Computed values

YNiAuZn in R3m (+1.5% biaxial strain in the (0001) plane) was studied in PBEsol, where its wavenumber of the lowest-lying optical phonon at the Brillouin zone centre (negative if imaginary) equals 86.89 1/cm.
Within r2SCAN50, monoclinic Sn$_2$PtS$_4$Se$_2$ in C2/m ((100)-plane biaxial strain: +1%, cell clamped out of plane) is found to have a calculated direct band gap of 4.007 eV.